DFT results

At the HSE06 level, Zr2FeHg [P4/mmm] (remark: doubtful: it relaxed to a cell whose proportions differ from the given one's by over 8%; without LO-TO splitting) shows an ω_max(Γ) of 185 cm⁻¹.

According to PET-MAD-S 1.6 (machine-learned potential), KYIn2I5Cl [P1] (remark: without LO-TO splitting) has an ω_max(Γ) of 250 cm⁻¹.

At the r2SCAN level, Ba4Li3AgP4 [Imm2] (remark: without LO-TO splitting) shows an ω_max(Γ) of 366 cm⁻¹.

At the HSE06 level, PtNi2Ge4 [R-3m] (remark: without LO-TO splitting) shows an ω_max(Γ) of 267 cm⁻¹.

At the PBEsol level, NbNi3 [Pmmn] (-1.6% biaxial strain in the (010) plane) (remark: without LO-TO splitting) shows an ω_max(Γ) of 289 cm⁻¹.

According to PBEsol, Ba2CaPbSe4 [P2/m] (remark: without LO-TO splitting) has an ω_max(Γ) of 182 cm⁻¹.

At the MACE-MPA-0 (machine-learned potential) level, Fe2CoNiPd4P4 [I-42m] (+4.5% shear strain between [100] and [001]) (remark: without LO-TO splitting) shows an ω_max(Γ) of 393 cm⁻¹.

At the PBEsol level, Sr2TaNO3 [Cmcm] (remark: without LO-TO splitting) shows an ω_max(Γ) of 980 cm⁻¹.

At the r2SCAN level, YPt2Si2 [I4/mmm] (remark: without LO-TO splitting) shows an ω_max(Γ) of 435 cm⁻¹.

According to PBEsol, Ti4Pt4In2BiSb [I-4] (+4.5% uniaxial strain along [110], other dimensions held) (remark: without LO-TO splitting) has an ω_max(Γ) of 241 cm⁻¹.

According to PBEsol, Zr2Si3C5 [I-4m2] (remark: without LO-TO splitting) has an ω_max(Γ) of 787 cm⁻¹.

At the rVV10 level, CrAlS3 [Cmc21] (remark: without LO-TO splitting) shows an ω_max(Γ) of 482 cm⁻¹.

According to r2SCAN, TiFe2Co2Au [Imm2] (-1% biaxial strain in the (001) plane) (remark: doubtful; without LO-TO splitting) has an ω_max(Γ) of 340 cm⁻¹.

At the PET-OMat-S (machine-learned potential) level, Au3Cu2In [P-6m2] (remark: without LO-TO splitting) shows an ω_max(Γ) of 208 cm⁻¹.

At the r2SCAN level, CdMn2SnO6 [R3] (remark: without LO-TO splitting) shows an ω_max(Γ) of 602 cm⁻¹.

According to PBEsol, Cu2B2S3Se [C2] (remark: without LO-TO splitting) has an ω_max(Γ) of 649 cm⁻¹.